DFT results

| crystal | symmetry | method | result |
|---|---|---|---|
| Li5MnI8 | Cmmm, orthorhombic | DFT-r2SCAN | mean local plus induced spin moment per Mn atom 4 Bohr magnetons |
| FeHfBr6 | C2/c, monoclinic | r2SCAN+U+rVV10 | mean local plus induced spin moment per Fe atom 4 Bohr magnetons |
| BaYMn2O5 | P4/mmm, tetragonal | DFT-r2SCAN | mean local plus induced spin moment per Mn atom 4.35 Bohr magnetons |
| Sr2TaMoO6 | I4/m | DFT-r2SCAN | mean local plus induced spin moment per Mo atom 2.84 Bohr magnetons |
| PdHfF6 | Fm-3m, cubic | DFT-r2SCAN | mean local plus induced spin moment per Pd atom 2 Bohr magnetons |
| Cu2CoCl4 | I-42m, tetragonal | r2SCAN+U | mean local plus induced spin moment per Co atom 3 Bohr magnetons |
| ScMoF6 | Fm-3m, cubic | r2SCAN+U | mean local plus induced spin moment per Mo atom 3 Bohr magnetons |
| NiIrAu | P4/nmm, tetragonal | DFT-r2SCAN | mean local plus induced spin moment per Ni atom 0.67 Bohr magnetons; mean local plus induced spin moment per Ir atom 0.33 Bohr magnetons |